DFT results

amorphous mixed oxide of indium, gallium and zinc in the atomic proportions 1:1:2, O atom (bonded to 1 In, 1 Ga and 1 Zn; 3.37 Å from the defect) at an O vacancy (charge +2; the missing O was bonded to 1 Ga and 2 Zn; nearest metals Zn at 2.4 Å, Zn at 2.5 Å, Ga at 3.0 Å, Zn at 3.1 Å and Ga at 3.3 Å); LAK on r²SCAN geometries (remark: such values missed their lab check; a learned potential made the glass); ¹⁷O quadrupolar coupling constant C_Q 4.44 MHz
amorphous InGaO_x (In/Ga = 3/1), O atom (bonded to 3 In and 1 Ga at 2.02 to 2.36 Å), defect-free, quenched sample 8; HSE06 on r²SCAN geometries (remark: such values missed their lab check; a learned potential made the glass); ¹⁷O quadrupolar coupling constant C_Q 2.10 MHz
amorphous GaZnO_x (Ga/Zn = 2/1), O atom (bonded to 3 Ga at 1.86 to 1.92 Å), defect-free, quenched sample 8; HSE06 on r²SCAN geometries (remark: such values missed their lab check; a learned potential made the glass); ¹⁷O quadrupolar coupling constant C_Q 6.46 MHz
amorphous In-Ga oxide (In:Ga = 1:2), O atom (bonded to 2 In and 1 Ga; 3.36 Å from the defect) at an O vacancy (charge 0; the missing O was bonded to 3 In and 1 Ga; nearest metals In at 1.7 Å, Ga at 2.1 Å, In at 2.3 Å, In at 2.4 Å and Ga at 3.0 Å); r²SCAN (remark: such values missed their lab check; a learned potential made the glass); ¹⁷O quadrupolar coupling constant C_Q 3.32 MHz; η (EFG) 0.08
amorphous InZnO_x (In/Zn = 1/2), O atom (bonded to 1 In and 2 Zn; 2.95 Å from the defect) at an O vacancy holding two H (charge +2; as one H on metal and a hydroxyl; the missing O was bonded to 2 In and 2 Zn; nearest metals Zn at 1.9 Å, In at 2.4 Å, Zn at 2.7 Å, In at 2.7 Å and Zn at 3.1 Å); r²SCAN (remark: such values missed their lab check; a learned potential made the glass); ¹⁷O quadrupolar coupling constant C_Q 3.48 MHz; η (EFG) 0.39
amorphous In-Ga-Zn oxide (In:Ga:Zn = 2:3:1), O atom (bonded to 1 In and 2 Ga; 3.64 Å from the defect) at an O vacancy (charge 0; the missing O was bonded to 1 In and 2 Ga; nearest metals Ga at 1.6 Å, Ga at 1.6 Å, In at 2.3 Å, Ga at 3.5 Å and Ga at 3.8 Å); LAK on r²SCAN geometries (remark: such values missed their lab check; a learned potential made the glass); ¹⁷O quadrupolar coupling constant C_Q 3.11 MHz
amorphous In-Zn oxide (In:Zn = 2:1), O atom (of a hydroxyl; neighbours In at 2.13 Å (which has 6 O), In at 2.16 Å (6 O); H at 0.992 Å; 0.99 Å from the defect) at interstitial H (charge +1; as a hydroxyl; nearest metals In at 2.6 Å, In at 2.7 Å, In at 3.0 Å, In at 3.1 Å and In at 3.1 Å); r²SCAN (remark: such values missed their lab check; a learned potential made the glass; includes a lasting rearrangement of the glass; the sign means little, as η is near 1); ¹⁷O quadrupolar coupling constant C_Q -4.83 MHz; η (EFG) 0.96
amorphous InGaO_x (In/Ga = 2/1), O atom (bonded to 3 In and 1 Ga at 1.92 to 2.30 Å), defect-free, quenched sample 7; HSE06 on r²SCAN geometries (remark: such values missed their lab check; a learned potential made the glass); ¹⁷O quadrupolar coupling constant C_Q 3.29 MHz
amorphous InGaO_x (In/Ga = 1/5), O atom (bonded to 1 In and 2 Ga at 1.81 to 2.14 Å), defect-free, quenched sample 3; HSE06 on r²SCAN geometries (remark: such values missed their lab check; a learned potential made the glass); ¹⁷O quadrupolar coupling constant C_Q 5.00 MHz
amorphous InGaO_x (In/Ga = 1/1), O atom (neighbours Ga at 2.01 Å (which has 5 O), In at 2.16 Å (5 O), In at 2.24 Å (4 O), In at 2.34 Å (6 O); 2.62 Å from the defect) at an O vacancy (charge +2; the missing O was bonded to 2 In and 1 Ga; nearest metals In at 2.3 Å, In at 2.4 Å, Ga at 3.3 Å, In at 3.4 Å and In at 3.6 Å); HSE06 on r²SCAN geometries (remark: such values missed their lab check; a learned potential made the glass; the sign means little, as η is near 1); ¹⁷O quadrupolar coupling constant C_Q -3.03 MHz; η (EFG) 0.90
amorphous InZnO_x (In/Zn = 5/1), O atom (bonded to 2 In and 2 Zn at 1.93 to 2.26 Å), defect-free, quenched sample 7; r²SCAN (remark: such values missed their lab check; a learned potential made the glass); ¹⁷O quadrupolar coupling constant C_Q -1.64 MHz; η (EFG) 0.33
amorphous GaZnO_x (Ga/Zn = 5/1), O atom (bonded to 2 Ga and 1 Zn; 1.61 Å from the defect) at interstitial H (charge -1; as a hydroxyl; nearest metals Ga at 2.4 Å, Ga at 2.5 Å, Ga at 2.5 Å, Ga at 2.6 Å and Zn at 2.6 Å); HSE06 on r²SCAN geometries (remark: such values missed their lab check; a learned potential made the glass; metals trap two of the electrons; includes a lasting rearrangement of the glass); ¹⁷O quadrupolar coupling constant C_Q 4.27 MHz